Crystal	Symmetry	System	Theory	Remark	Result
gas-phase ion-pair formation e⁻ + Zn(dmp)2 → Zn(dmp)⁻ (rearranged) + dmp⁺ (rearranged) + e⁻	-	dmp: 3-dimethylaminopropyl	B2GP-PLYP-D3(BJ)//ωB97X-D3(BJ)	not checked against measurements	thermochemical threshold energy at 0 K 7.77 eV
individual zinc atom on otherwise adsorbate-free NiSi(010) (Pnma indexing, smallest lattice constant b)	-	-	rev-vdW-DF2	the same calculation in r2SCAN+rVV10 missed its lab check on barriers; probably depends on the cell's size; the thin slab distorts; the surface is metastable, as it has a lower form	hopping diffusion barrier in the easiest direction 0.289 eV; hopping diffusion barrier in the second easiest direction 0.831 eV
low-density a-InGaZnO₄ (ρ = 4.75 g/cm³)	-	O atom (neighbours Ga at 1.82 Å (which has 4 O), Zn at 1.86 Å (3 O), Zn at 1.88 Å (3 O); 3.32 Å from the defect) at an O vacancy (charge 0; the missing O was bonded to 1 In, 1 Ga and 1 Zn; nearest metals In at 1.7 Å, Ga at 1.7 Å, Zn at 2.4 Å, Ga at 3.0 Å and Zn at 3.7 Å), broadened by 1 eV, energy scale aligned to the experimental peak of ZnO	r²SCAN with a full core hole	not checked against measurements; a learned potential made the glass	peak cross-section of the O K-edge absorption (1st of 3 peaks) 1.06 Mb; peak cross-section of the O K-edge absorption (2nd of 3 peaks) 0.92 Mb; peak cross-section of the O K-edge absorption (3rd of 3 peaks) 0.43 Mb
α-cristobalite SiO₂ (101) with silanol number αOH = 4.9 nm⁻² (single silanols)	-	O atom (in CH5O3Si; bonded to O and Si) of the adsorbed product of the step O-SiH2Me* + O3 → O-SiHMe(OOOH)* (earlier: SiH3Me binds at O-H and loses H as H2), coverage = 0.61/nm2	r²SCAN ΔSCF on r²SCAN+rVV10 geometries	its lab check passed, but had no case like this; the product may have lower forms	core-level O 1s binding energy (from the vacuum level of the adsorbate-free surface, calibrated to one measured line) 538.60 eV; core-level O 1s binding-energy shift (relative to the substrate's own line) 0.62 eV; initial-state part of the O 1s shift (relative to the substrate's own line) 0.96 eV; final-state (screening) part of the O 1s shift (relative to the substrate's own line) -0.34 eV
monoclinic zirconia	P2₁/c, no. 14	defect pair of Nb at the Zr position and an interstitial F atom, charge -1, spin 1/2, about C1 symmetry, nucleus: F with 3 Zr at 2.19 to 2.40 Å and 4 O at 2.29 to 2.45 Å, part of the defect, 3.31 Å from the atom with the most spin	HSE	-	net spin on the atom (in its Voronoi cell) 0.004 electrons
formation of Cl* and H* from HCl* on Si-terminated tetragonal WSi₂(112) precovered with 7.2 × 10¹⁴ N atoms/cm²	-	surface cell area 1.24 nm²	harmonic transition-state theory on r²SCAN+rVV10//rev-vdW-DF2	the same calculation in rev-vdW-DF2 missed its lab check on clean surfaces' barriers; the surface itself rearranges; the saddle has no imaginary mode on a rigid slab	log10 of the backward rate constant in s⁻¹ (300 °C, per site at unit coverages) -5.5
gaseous BH(OH)2	-	name: dihydroxyborane	G0W0@ωB97X-D3(BJ)//ωB97X-D3(BJ)	not checked against measurements	binding energy of occupied level 8 (counted from the highest, with levels of like energy grouped) 32.0 eV; binding energy of occupied level 9 (counted from the highest, with levels of like energy grouped) 32.9 eV
aqueous [Au(C10H13N2O8)(OH)]³⁻	-	linear, singlet, ligand bound by 1 carboxyl O, protonated at amine N; ligand, in any protonation state: ethylenediaminetetraacetate	ωB97M-V/SMD//B3LYP-D4 with no outer waters	-	HOMO energy -8.248 eV; LUMO energy (may be a diffuse state) 0.990 eV; continuum solvation energy -1459.2 kJ/mol; dipole moment (about the center of mass) 15.81 D
nitrogen vacancy (V_N) in the vicinity of the Si₂N₂O/Si(001) interface	-	3-coordinated site (all Si) in amorphous Si₂N₂O, 2.4 Å away from interface 1	HISS	one site in one model; the defect moves or rebonds away from this site; the same calculation in HSE06 missed its lab check	effective correlation energy U (charge 0) -0.83 eV
an extra Rh atom in amorphous Ta3N5	-	charge +3, mean over cells	DD-PBE0 on r²SCAN geometries	not checked against measurements; a learned potential made the glass; charge or spin leaves the guest in some cells; a lower path may be missing	barrier to migrate 10 Å from its lowest site 2.79 eV
hexagonal boron nitride	-	defect pair of O at the N position and a vacant B site, at the measured lattice, charge -1, spin 1/2, about C2v symmetry, nucleus: N with 2 B at 1.39 to 1.40 Å, with the most spin, mean of 2 alike	HSE	-	isotropic ¹⁴N hyperfine coupling a 101 MHz; axial ¹⁴N hyperfine coupling b (A∥ = a + 2b) 22.1 MHz; quadrupole coupling eQVzz/h of ¹⁴N -0.80 MHz; field-gradient asymmetry η 0.79; net spin on the atom (in its Voronoi cell) 0.446 electrons; net s spin on the atom (in its PAW sphere) 0.040 electrons
silicon	-	defect pair of a substitutional Bi impurity and the Si self-interstitial, charge 0, spin 1/2, about Cs symmetry, nucleus: Si with 4 Si at 2.33 to 2.37 Å, 5.27 Å from the atom with the most spin, mean of 2 alike	HSE	-	net spin on the atom (in its Voronoi cell) 0.015 electrons; net s spin on the atom (in its PAW sphere) 0.003 electrons; net p spin on the atom (in its PAW sphere) 0.005 electrons
Au at the Σ3 (112)[1-10] symmetric tilt grain boundary in fcc Cu	-	substituting for Cu 2.5 Å from the boundary plane, one solute atom per 0.63 nm²	r²SCAN	this method missed its lab check	segregation energy from a substitutional site in bulk Cu (negative if bound) -0.08 eV
GaSb	F-43m	in tension along [221], other stresses relaxed	r²SCAN	-	distance between the Ga-Sb neighbours that the load stretches most (at 12.5% tensile strain) 2.868 Å; distance between the Ga-Sb neighbours that the load stretches most (at 15% tensile strain) 2.922 Å; distance between the Ga-Sb neighbours that the load stretches most (at 17.5% tensile strain) 2.979 Å; distance between the Ga-Sb neighbours that the load stretches most (at 20% tensile strain) 3.057 Å; distance between the Ga-Sb neighbours that the load stretches most (at 21.2% tensile strain) 3.086 Å; distance between the Ga-Sb neighbours that the load stretches most (at 22.5% tensile strain) 3.186 Å
C on Si's site with added H near the interface of nitrided SiO2 on 4H-SiC(11-20)	-	interface 1, 2.3 Å inside the 4H-SiC	r²SCAN	one site in one model; shallow levels aren't counted; the passivant doesn't stay bonded at the defect	stable charge with the Fermi level at the VBM of 4H-SiC 1 e; stable charge with the Fermi level at the CBM of 4H-SiC -1 e
vacancy-mediated diffusion of substitutional Cu paired with a vacancy on the Al sublattice along the Σ3 (112)[11̄0] symmetric tilt boundary of CsCl-type RhAl	-	-	GGA-PBEsol	not checked against measurements	migration barrier (along [1-10]) 2.32 eV; migration barrier (along [11-1]) 3.09 eV; migration barrier in the easiest direction minus the bulk's -0.19 eV; migration barrier in the easiest direction minus the bulk's, plus the segregation energy 0.03 eV